DFT results

At the r2SCAN meta-GGA level, MoO₃ (molybdenum trioxide) [R3m, No. 160] shows a magnetization M of 0.00 μ_B/atom. According to r2SCAN meta-GGA, EuZnGe [P6₃/mmc, No. 194] has a volume of 22.7 Å³ per atom.